Within r2SCAN+D3(BJ), BiK2Rb (Fm-3m, #225) is found to have a ΔH<sub>f</sub> of -0.5 eV atom⁻¹.
Within PET-MAD-S 1.6 (machine-learned potential), Ga<sub>6</sub>P<sub>3</sub>Sb<sub>2</sub>As (Cm, no. 8) is found to have a K<sub>0</sub> of 64 GPa.
Within PBEsol, CaTlInBrCl<sub>3</sub> (Cm, no. 8) is found to have an average volume per atom of 31 Å³ per atom.
Ti2TaMo3 (Pm) was studied in HSE06, where its average volume per atom equals 16 Å³ per atom.
Within PBEsol, In<sub>3</sub>Ga<sub>2</sub>Al<sub>2</sub>Sb<sub>7</sub> (I-4m2, no. 119) (remark: without LO-TO splitting) is found to have a highest phonon wavenumber at q = 0 (without LO–TO splitting) of 315 1/cm.
EuCo<sub>2</sub>P<sub>2</sub> (I4/mmm, no. 139) was studied in HSE06, where its average volume per atom equals 15 Å³ per atom.
HfMoInN (P-3m1, no. 164) was studied in PBEsol, where its computed bandgap equals 0.0 eV.
TaAu (P4/nmm) (-1.2% uniaxial strain along [100]) was studied in r²SCAN (remark: doubtful), where its E<sub>strain</sub> equals 2.108 meV atom⁻¹.
HfTe<sub>2</sub> (hafnium ditelluride) (R-3m, no. 166) was studied in HSE06+D3(BJ), where its density of states within about 0.2 eV of the Fermi energy equals 0.160 states/eV per atom and its Fermi velocity averaged over the Fermi surface equals 5.330 10⁵ m/s.
Within PET-MAD-S 1.6 (machine-learned potential), Ag<sub>2</sub>ScPd<sub>2</sub> (C2/m, no. 12) is found to have a G<sub>H</sub> of 41.22 GPa, an E<sub>Hill</sub> of 110.3 GPa, a Poisson's ratio (Voigt–Reuss–Hill average) of 0.338, an aggregate compressional wave velocity V<sub>P</sub> of 4.234 km/s, a v<sub>t</sub> (polycrystal) of 2.094 km/s and a θ<sub>D</sub> from the mean sound velocity of 273.6 K.
MgSe (magnesium selenide) (R3m, no. 160) (+3% uniaxial deformation along [1-100]) was studied in r²SCAN, where its length of lattice vector a equals 4.299 Å, its length of lattice vector c equals 30.50 Å, its calculated density equals 3.231 g/cc, its mean distance to the closest neighbouring atom equals 2.580 Å, its shortest Se–neighbor distance in the first coordination shell equals 2.579 Å and its longest center-to-vertex distance in the Se coordination polyhedron equals 2.599 Å. Measurements on unstrained MgSe (rock salt, Fm-3m) find a density of 4.21 g/cm³.
Within vdW-DF2, KSrBi (F-43m, no. 216) is found to have a minimum optical phonon frequency ω<sub>min</sub> at the Γ point (imaginary modes negative) of 87.73 1/cm.